Simulation summary

trigonal MoCl6 in P-31m, at 1 GPa | SOGGA | calculated band gap 0.97 eV
trigonal Al2GaInSb4 in P3m1 | DFT (PBEsol) | bulk modulus 50 GPa
tetragonal Zn2NaRbP2 in P4mm | r2SCAN+D4 | mean electron effective mass 0.19 electron masses
cubic PtTiSi in F-43m | PET-MAD-S 1.6 (machine-learned potential) | formation energy -1.04 eV per atom